Calculated properties

SevenNet-0 (machine-learned potential) predicts that Mo2RhPtAl4 in R-3m (at 12 GPa) has a volume of 14 Å³/atom.
DFT-PBEsol gives PbB2SiO6 in R-3 (on the lattice of PbB2GeO6) a mean distance to the nearest neighbour of 1.560 Å and a mean distance from the Si site to its 6 nearest neighbours of 1.816 Å.
PET-OMat-S (machine-learned potential) gives YSc4GaN6 in Cm (+0.5% biaxial strain in the (100) plane) a volume of 12 Å³/atom.
HSE06@PBE gives KTaO3 in Pm-3m a theoretical band gap of 4.0 eV. Measurements on it find a band gap of 3.5 eV (n-type).